With transition-state theory on rev-vdW-DF2//r2SCAN+rVV10, we obtain for tetrakis(dimethylamido)hafnium adsorbed on a full inhibitor layer of isopropanol (bound by iPrOH + OH* → C3H7O* + H2O; 5.0 per nm²) on amorphous HfO2 with 6.7 OH per nm² (1.19 nm² cell) (remark: not checked against measurements; one patch of a glass that a learned potential made; with estimated vibrations) a log10 of the rate constant of molecular desorption in s⁻¹ (150 °C) of 12.9.